Calculated properties

[r2SCAN] AlPt2MgCa (space group I-4m2, #119): electronic density of states at the Fermi level N(E_F) = 0.37 per eV per atom
[r2SCAN] Pd2IrLa8 (space group C2/m, #12): elastic stiffness C44 = 20.9 GPa, elastic stiffness C55 = 14.4 GPa, elastic stiffness C66 = 15.1 GPa, elastic stiffness C15 = -2.7 GPa, elastic stiffness C25 = -2.7 GPa, elastic stiffness C35 = 0.1 GPa
[r2SCAN] HfIr3Al2 (space group P4/mmm): mean ε2 over 800–2500 nm (interband only, no Drude term) = 9.4
[r2SCAN] Al2RuZr6 (space group P-62m, #189): bulk elastic modulus = 111 GPa
[r2SCAN] RhCoLa6 (space group R-3, #148): ε″ (interband, 0.5 eV) = 64, ε″ (interband, 0.75 eV) = 48, ε″ (interband, 1 eV) = 43, ε″ (interband, 1.25 eV) = 34, ε″ (interband, 1.5 eV) = 27, ε″ (interband, 2 eV) = 19
[r²SCAN+rVV10] C13H13O5PW (space group P-1): electric field gradient V_zz at W = 14.6 ×10²¹ V/m², quadrupole asymmetry parameter for tungsten = 0.21, electric field gradient V_zz at P = 6.01 ×10²¹ V/m², quadrupole asymmetry parameter for phosphorus = 0.54
[r2SCAN] Au3CaBa (space group Cmcm, #63): width of the photon-energy range with hyperbolic dispersion = 0.00 eV, mean ε2 over 800–2500 nm (interband only, no Drude term) = 23
[r2SCAN] WNb2Ta3 (space group P21/m, #11): ε″ (interband, 0.5 eV) = 90, ε″ (interband, 0.75 eV) = 33, ε″ (interband, 1 eV) = 15, ε″ (interband, 1.25 eV) = 12, ε″ (interband, 1.5 eV) = 12, ε″ (interband, 2 eV) = 15
[r2SCAN] Zn3CoY2 (space group Cm, #8): mean atoms-in-molecules (AIM) charge on Y = 1.61 e, mean atoms-in-molecules (AIM) charge on Co = -0.87 e, mean atoms-in-molecules (AIM) charge on Zn = -0.78 e
[r2SCAN] Fe2TaSc2 (space group Cmmm, #65): normalized volume derivative of the magnetic moment, (V/M)(dM/dV) = 2.45, hydrostatic bulk modulus = 85.4 GPa
[r2SCAN] Cu2FeLa6 (space group P21/c, #14): average volume per atom = 29.9 Å3/atom
[r²SCAN+rVV10] MnCuBaTe3 (space group Cmcm, #63): electronic density of states at the Fermi level N(E_F) = 0.49 per eV per atom
[r²SCAN+U] VCeNa2F8 (space group P2/m, #10): effective mass of electrons along the crystallographic a axis = 2.2 mₑ
[r²SCAN with spin–orbit coupling] C30H34P2S2 (space group P1, #1): spin splitting of the valence band = 0.00 meV, SOC-induced conduction-band spin splitting = 0.00 meV
[r²SCAN+U+rVV10] MnLi2I4 (space group I-42m, #121): θ_CW = -3.4 K
[r2SCAN] Ir8Rh2Ni (space group C2/m, #12): 3d-projected electron count per Ni site in the occupied bands = 8.8, centre of gravity of the occupied Ni 3d states with respect to the Fermi energy = -2.12 eV, 4d-projected electron count per Rh site in the occupied bands = 8.2, centre of gravity of the occupied Rh 4d states with respect to the Fermi energy = -3.44 eV, 5d-projected electron count per Ir site in the occupied bands = 7.8, centre of gravity of the occupied Ir 5d states with respect to the Fermi energy = -3.89 eV
[HSE06] Zn2MnF6 (space group R3): theoretical E_g = 4.08 eV
[r²SCAN+rVV10] Cd4RbAs3 (space group R-3m, #166): bulk elastic modulus = 42 GPa
[r²SCAN+rVV10] SnCdLi2Se4 (space group Pna21, #33): first-neighbor distance r(Li–Se) = 2.51 Å, first-neighbor distance r(Sn–Se) = 2.53 Å, first-neighbor distance r(Cd–Se) = 2.63 Å
[r²SCAN shifted to the HSE06 gap with spin–orbit coupling] BiAc2Rb3Se6 (space group C2/m, #12): refractive index n for 589 nm light polarised normal to (001) = 2.54, index of refraction along b at a wavelength of 589 nm = 2.77, refractive index along the a axis at 589 nm = 2.77
[r2SCAN] WNbTa2 (space group P4/mmm, #123): bulk elastic modulus = 217 GPa
[r²SCAN with spin–orbit coupling] NbURbO6 (space group Imma, #74): spin splitting of the valence band = 0.00 meV, valence-band spin-splitting coefficient α = 0.00 eV Å, SOC-induced conduction-band spin splitting = 0.00 meV, spin-splitting parameter α of the conduction band = 0.00 eV Å
[r2SCAN] Ag4SF3 (space group P2/c): theoretical E_g = 0.00 eV
[HSE06] TiInCoSe3 (space group P21/m, #11): theoretical direct gap E_g^dir = 1.02 eV
[r2SCAN] La3MgGa2 (space group P-3m1): free-carrier plasma frequency = 2.23 eV, √⟨v_F²⟩ = 2.85 ×10⁵ m/s, electrical resistivity times electron MFP = 35.1 ×10⁻¹⁶ Ω m², ħω_p,min = 2.02 eV, largest principal plasma frequency = 2.33 eV, product of bulk resistivity and mean free path (ρ_0λ) along the optimal axis = 34.1 ×10⁻¹⁶ Ω m²
[r²SCAN+rVV10] BiBa5P2 (space group I4/mcm, #140): bulk elastic modulus = 29 GPa
[r²SCAN+U] V4MnMgO12 (space group P1, #1): mean atoms-in-molecules (AIM) charge on Mg = 1.77 e, mean atoms-in-molecules (AIM) charge on Mn = 1.86 e, mean atoms-in-molecules (AIM) charge on V = 2.30 e, mean atoms-in-molecules (AIM) charge on O = -1.07 e
[r2SCAN] Ga4Au3ScLa2 (space group P-4m2, #115): electronic density of states at the Fermi level N(E_F) = 0.53 per eV per atom
[r2SCAN] Co3ErSi2 (space group Imma, #74) (remark: metallic, and in good metals electrons carry most of the heat): ratio of bulk modulus to shear modulus = 1.55, longitudinal sound velocity = 6.42 km s⁻¹, v_t = 3.78 km s⁻¹, average speed of sound = 4.19 km s⁻¹, T_D = 529 K, κ_min = 1.4 W/mK
[r2SCAN] Zr5MnRu4 (space group P4/mmm): on-site magnetic moment m_Mn = 3.43 μ_B
[r2SCAN] Ag5AuIn2 (space group Pbam): ⟨V_Bader⟩(Ag) = 18.0 Å^3, ⟨V_Bader⟩(Au) = 21.5 Å^3, ⟨V_Bader⟩(In) = 17.8 Å^3
[GW (G₀W₀@HSE06)] GeAs2Te4 (space group R-3m, #166): theoretical E_g = 0.45 eV